First-principles data

| Formula | Space group | System | Theory | Remark | Result |
|---|---|---|---|---|---|
| gas-phase abstraction Pt(CH3)2(cod) + O → Pt(CH2)(CH3)(cod) + OH | - | cod: 1,5-cyclooctadiene | transition-state theory with Eckart tunneling on ωB97M-V//ωB97X-D3(BJ) | not checked against measurements | base-10 logarithm of the limiting high-pressure rate constant k_∞ in cm³ molecule⁻¹ s⁻¹ at 100 °C -12.4; base-10 logarithm of the limiting high-pressure rate constant k_∞ in cm³ molecule⁻¹ s⁻¹ at 200 °C -12.3; base-10 logarithm of the limiting high-pressure rate constant k_∞ in cm³ molecule⁻¹ s⁻¹ at 300 °C -12.3; base-10 logarithm of the limiting high-pressure rate constant k_∞ in cm³ molecule⁻¹ s⁻¹ at 400 °C -12.2 |
| wurtzite Al0.75Sc0.25N with Zn on 2.08% of the cation sites and Zr on 2.08% of the cation sites | - | stress-free, one quasi-random Al34Sc12ZrZnN48 cell, uniform polarization reversal through the layered hexagonal structure | HSE06 on r2SCAN+rVV10 geometries | not checked against measurements | energy barrier to polarisation reversal, ΔE_b 112.3 meV per formula unit |
| gas-phase dissociative electron attachment e⁻ + CoH(iPr-amd) → CoH + iPr-amd⁻ | - | iPr-amd: N,N'-diisopropylacetamidinato | B2GP-PLYP-D3(BJ)//ωB97X-D3(BJ) | not checked against measurements; spin-contaminated; an electronic state is unsure | thermochemical threshold E_th(0 K) 2.25 eV |
| titanium substituting for aluminum at the coincidence interface of Al3Sc(111) with N-terminated wurtzite-type AlN(000-1) | - | areal solute density 1/1.16 nm⁻², commensurate 4:13 surface cells, θ = 13.9°, ε(AlN) = 3.2%, 3.2% | r2SCAN | not checked against measurements; an idealized interface, with no sites tried inside the AlN | energy change on moving the solute from a substitutional site in bulk Al3Sc to the most stable segregation site -1.07 eV |
| clean monoclinic HfO2(001) surface | - | C atom (in C4F4; bonded to F and C, and to O of the surface) of reacted hexafluorobutadiene (split into C4F4 (on Hf and O) and 2 × F (on Hf)), at a coverage of 0.95/nm² | r2SCAN ΔSCF on r2SCAN+rVV10 geometries | not checked against measurements; the surface is metastable, as it has a lower form; other products may be lower; less sure, as electrons probably drifted into a level that the hole pulls down | C 1s binding energy minus that of C bonded to 2 F and C in gaseous C4F6 -0.38 eV; final-state contribution to the C 1s core-level shift relative to C bonded to 2 F and C in gas-phase C4F6 -1.65 eV |
| gaseous Sc(allyl)3 | - | name: tris(allyl)scandium | binary-encounter-Bethe (BEB) theory on Hartree-Fock orbitals with an ωB97M-V threshold | not checked against measurements | peak total electron-impact ionisation cross-section 26.0 Å²; position of the maximum in the electron ionisation cross-section 72 eV |
| a-GaZnO (Ga:Zn = 1:1) | - | Zn atom (bonded to 4 O; 3.57 Å from the defect) at an O vacancy (charge +2; the missing O was bonded to 2 Ga and 2 Zn; nearest metals Ga at 1.9 Å, Zn at 2.2 Å, Zn at 2.3 Å, Ga at 3.3 Å and Zn at 3.6 Å) | r2SCAN | such values missed their lab check; a learned potential made the glass; includes a lasting rearrangement of the glass | ⁶⁷Zn quadrupolar coupling constant C_Q 34.8 MHz; quadrupolar asymmetry parameter η_Q 0.56 |
| 2H-WS2 | P63/mmc | Cl on S's site, net spin 0 μB at charge +1 and 1 μB at charge 0 | HISS | such values missed their lab check | photon energy of vertical emission on electron capture at charge +1, if radiative 0.35 eV; vertical optical transition energy for electron ionization at q = 0 1.05 eV; vertical transition energy for radiative hole capture, initial charge state 0 0.60 eV; vertical excitation energy from the VBM to the defect level, initial charge state +1 1.30 eV |
| elementary step AlH(CH3)2* → AlH(CH3)* + CH3* on IrAl(110) (Al/Ir termination) precovered with 2.9 CH2CHCH2 per nm² | - | slab area 1.02 × 10⁻¹⁴ cm² per cell | harmonic transition-state theory on optB88-vdW//rev-vdW-DF2 | the same calculation in rev-vdW-DF2 missed its lab check on clean surfaces' barriers; a bond is so stretched that an adsorbate may be little more than its pieces; the barrier may be far too high, as the path may not begin at the reactant's lowest pose | log10 of the site-normalized backward rate constant in s⁻¹ at unit coverages, 300 °C 1.1 |
| gaseous Ga(dmae) | - | name: (2-dimethylaminoethoxo)gallium | binary-encounter-Bethe (BEB) theory on G0W0 levels//ωB97X-D3(BJ) | not checked against measurements | k_ion (Maxwellian electrons, k_BT = 2 eV) 7.8e-16 m³/s; k_ion (Maxwellian electrons, k_BT = 3 eV) 4.9e-15 m³/s; k_ion (Maxwellian electrons, k_BT = 5 eV) 2.8e-14 m³/s; k_ion (Maxwellian electrons, k_BT = 10 eV) 1.3e-13 m³/s |
| aniline adsorbate on the otherwise clean TaC(100) surface | - | non-dissociative adsorption, θ = 0.78 nm⁻² | r2SCAN+rVV10 | this method missed its lab check | E_slab+ads − E_slab − E_ads,free -1.56 eV |
| hydroxylated (0001) surface of wurtzite ZnO with 5.6 bridging OH groups per nm² | - | S atom (in SH; bonded to H, and to Zn of the surface) of the adsorbed product of the step OH* + H2S → SH* + H2O, at a coverage of 0.92/nm² | HSE06 ΔSCF on r2SCAN+rVV10 geometries | not checked against measurements; the slab has an unscreened polarization field; the product may have lower forms | S 2p3/2 chemical shift referenced to the sulfur atom bonded to 2 H in the free H2S molecule -5.33 eV |
| ML SnS (SnS structure) | - | at -2% strain along the zigzag axis with the other axis held, in a form that is relaxed from a start with the two planes slid opposite ways, and the metals close together between the chalcogens, on the polar form's lattice | r2SCAN+rVV10 | not checked against measurements | E − E_polar 401.71 meV per 4-atom cell |
| dimerized Si(100) slab (2×1 reconstruction, one terminal H per dimer atom) | - | band of the skeletal bend at C bonded to two C and Si (mixed with the skeletal bend at CH bonded to two C; one mode per cell) at the reacting site after the step Si-H* + SiPh(OMe)3 → Si-SiPh(OMe)2* + MeOH, computational cell 1.2 nm² in area | r2SCAN+rVV10 | the product may have lower forms | harmonic vibrational frequency 459 cm⁻¹; harmonic vibrational frequency upon H-to-D isotopic substitution 422 cm⁻¹ |
| a free-standing (100) film of 6 cation layers cut from α-PbO2-type (Pbcn) TiO2 | - | indexed on a 4.5 × 5.5 × 4.9 Å cell, with 3 H2O taken up on each face per 27 Å² cell | r2SCAN+rVV10 | not checked against measurements | layer-averaged bond length for cation layer 1 (layer 1 outermost, both faces averaged) 1.934 Å; layer-averaged bond length for cation layer 2 (layer 1 outermost, both faces averaged) 1.939 Å; layer-averaged bond length for cation layer 3 (layer 1 outermost, both faces averaged) 1.941 Å |
| the reaction AlH2(acac)* → AlH2* + acac* on Al-terminated Ni2Al3(10-11) | - | acac: acetylacetonate | optB88-vdW//rev-vdW-DF2 | the same calculation in rev-vdW-DF2 missed its lab check; a bond is so stretched that an adsorbate may be little more than its pieces; the saddle has no imaginary mode on a rigid slab; the barrier may be far too high, as the path may not begin at the reactant's lowest pose | E_TS − E_IS, with the adsorbed reactant as initial state 0.83 eV |